Compound	Space group	Case	Method	Remark	Result
Fe6B2Si	No. 71	neutral vacant Fe site (3-fold site), 36-atom supercell	PBEsol	-	density of states N(E) averaged over approximately EF ± 0.4 eV 0.988 states/eV per atom; electron spin polarization in an energy window around EF -16.28 %; total spin magnetic moment of the cell 32.71 μB; maximum spin magnetic moment on a single atom 1.789 μB
Rh14CuAl	P4/mmm	neutral Cu-on-Rh antisite (site 2 of 5), 32-atom cell	N12	-	density of states N(E) averaged over approximately EF ± 0.4 eV 1.375 states/eV per atom
A15 Nb3Ir	-	-	PBEsol	-	density of states N(E) averaged over approximately EF ± 0.4 eV 0.765 states/eV per atom
ErCoGa5	P4/mmm	neutral Ga vacancy (12-fold site), 28-atom cell	r²SCAN	-	density of states N(E) averaged over approximately EF ± 0.4 eV 0.684 states/eV per atom; electron spin polarization in an energy window around EF -49.53 %; total spin magnetic moment of the cell 11.84 μB; maximum spin magnetic moment on a single atom 2.836 μB
MgPd5	R32	Ni substituting for Pd (next to 2 Mg and 10 Pd), 1 in 20	r²SCAN	-	density of states N(E) averaged over approximately EF ± 0.4 eV 1.066 states/eV per atom; electron spin polarization in an energy window around EF -14.13 %; total spin magnetic moment of the cell 2.485 μB; maximum spin magnetic moment on a single atom 1.133 μB
fluorite-type CoSi2	-	Ga dopant on a Co site, substituted fraction x = 1/8	OFR2	-	density of states N(E) averaged over approximately EF ± 0.4 eV 0.237 states/eV per atom
Ba2AuCu3As4	No. 21	-	rev-vdW-DF2	-	density of states N(E) averaged over approximately EF ± 0.4 eV 0.367 states/eV per atom
1T-SiTe2	-	-	rVV10	-	density of states N(E) averaged over approximately EF ± 0.4 eV 0.543 states/eV per atom
BaPdAgSb2	No. 67	Bi dopant on a Sb site (4-fold site), substituted fraction x = 1/12	PBEsol	-	density of states N(E) averaged over approximately EF ± 0.4 eV 0.368 states/eV per atom
PdTe	No. 160	-	rMGGAC	-	density of states N(E) averaged over approximately EF ± 0.4 eV 0.440 states/eV per atom
YNiAl5	No. 123	Hf dopant on an Y site, 16.7% Hf-doped	r²SCAN+rVV10	-	density of states N(E) averaged over approximately EF ± 0.4 eV 0.300 states/eV per atom
La4O	No. 166	-	vdW-DF-C09	-	density of states N(E) averaged over approximately EF ± 0.4 eV 1.029 states/eV per atom
1T-VS2	No. 164	Ta dopant on a vanadium site, substituted fraction x = 1/9	v2-sregTM	-	density of states N(E) averaged over approximately EF ± 0.4 eV 0.549 states/eV per atom; electron spin polarization in an energy window around EF 53.12 %; total spin magnetic moment of the cell 8.411 μB; maximum spin magnetic moment on a single atom 1.080 μB
Mg2Cu3Ge	No. 166	-	TM	-	density of states N(E) averaged over approximately EF ± 0.4 eV 0.265 states/eV per atom
AuInSn	No. 216	-	LDA	doubtful	density of states N(E) averaged over approximately EF ± 0.4 eV 0.344 states/eV per atom
Hf4VC5	No. 139	-	HSE06	-	density of states N(E) averaged over approximately EF ± 0.4 eV 0.213 states/eV per atom
KCd4As3	No. 166	S dopant on an As site (8-fold site), substituted fraction x = 1/12	PBEsol	-	density of states N(E) averaged over approximately EF ± 0.4 eV 0.122 states/eV per atom
Ta2V2GeSi	No. 99	In dopant on a Ge site, substituted fraction x = 1/4	HISS	-	density of states N(E) averaged over approximately EF ± 0.4 eV 0.310 states/eV per atom
Ag3AuCu2Ga4	Amm2	-	PBEsol	doubtful: it relaxed to a cell whose proportions differ from the given one's by over 8%	density of states N(E) averaged over approximately EF ± 0.4 eV 0.301 states/eV per atom; highest Γ-point phonon frequency of the simulation cell 210.1 1/cm; Ag2CuGa2–Au2CuGa2 mixing energy (I4mm endmembers as reference) -4.332 meV atom⁻¹
FeCo2Ni	No. 160	-	PBEsol	-	density of states N(E) averaged over approximately EF ± 0.4 eV 1.139 states/eV per atom; electron spin polarization in an energy window around EF -43.48 %; maximum spin magnetic moment on a single atom 2.390 μB
Sc3Ni8In	No. 156	-	HSE06	-	density of states N(E) averaged over approximately EF ± 0.4 eV 0.470 states/eV per atom
TiTa2V3C3	No. 156	W dopant on a vanadium site (site 1 of 3), substituted fraction x = 1/12	HSEsol	-	density of states N(E) averaged over approximately EF ± 0.4 eV 0.331 states/eV per atom
La4Zn4SiGe3	No. 44	-	LDA	-	density of states N(E) averaged over approximately EF ± 0.4 eV 0.579 states/eV per atom
PdSe	No. 84	Ge dopant on a Se site, substituted fraction x = 1/16	r²SCAN+SOC	-	density of states N(E) averaged over approximately EF ± 0.4 eV 0.302 states/eV per atom
K2FeRuO6	No. 160	-	PBEsol	-	density of states N(E) averaged over approximately EF ± 0.4 eV 0.298 states/eV per atom; electron spin polarization in an energy window around EF -13.26 %; maximum spin magnetic moment on a single atom 1.163 μB
Ba2TiMoO6	No. 139	neutral vacant Ba site, 30-atom supercell	r²SCAN	-	density of states N(E) averaged over approximately EF ± 0.4 eV 0.303 states/eV per atom
In2GaAs2Sb	No. 164	Al dopant on a Ga site, substituted fraction x = 1/4	PBEsol	-	density of states N(E) averaged over approximately EF ± 0.4 eV 0.466 states/eV per atom
Mn2Fe2Ni3	No. 160	Re dopant on a Mn site (next to 6 Mn and 6 Ni), 25% Re-doped	PBEsol	doubtful	density of states N(E) averaged over approximately EF ± 0.4 eV 1.374 states/eV per atom; electron spin polarization in an energy window around EF -7.04 %; total spin magnetic moment of the cell 7.686 μB; maximum spin magnetic moment on a single atom 2.336 μB
Ca3Cu2O4Br2	No. 139	-	PBEsol+D3(BJ)	-	density of states N(E) averaged over approximately EF ± 0.4 eV 0.148 states/eV per atom
NbMoS2Se2	No. 25	neutral O interstitial, 24-atom supercell	optB88-vdW	-	density of states N(E) averaged over approximately EF ± 0.4 eV 0.462 states/eV per atom
GeSi3C3Sn	No. 6	Sb dopant on a Sn site, substituted fraction x = 1/4	r²SCAN+SOC	-	density of states N(E) averaged over approximately EF ± 0.4 eV 0.078 states/eV per atom
Mg4TiIn	Amm2	-	TASK	-	density of states N(E) averaged over approximately EF ± 0.4 eV 0.458 states/eV per atom; electron spin polarization in an energy window around EF 17.57 %; maximum spin magnetic moment on a single atom 1.794 μB